First-principles data

With GGA-PBE, we obtain for ordered PtCuTe₀.₅S₁.₅ (I4/mmm, #139) (remark: doubtful: it includes the strain energy of another functional's geometry) an energy of mixing ΔE_mix (reference states: PtCuTe₂ and PtCuS₂, both in space group P4/mmm) of 66.59 meV per atom.
Calculations on PtCuTeS (I-4m2) with SevenNet-l3i5 (machine-learned potential) (remark: doubtful: the cell and its end members may not have kept one structure) yield an energy of mixing ΔE_mix (reference states: PtCuTe₂ and PtCuS₂, both in space group P4/mmm) of 37.77 meV per atom.